Calculated properties

| compound | space group | functional | result | experimental value |
|---|---|---|---|---|
| monoclinic Sr23CoNb4O32 | Cm, monoclinic | HSE06 | computed bandgap energy 1.19 eV | - |
| monoclinic WO2 | P21/c | r²SCAN | formation energy from the elements -2.10 eV per atom | formation enthalpy = -589.5 kJ/mol (monoclinic, 298 K) |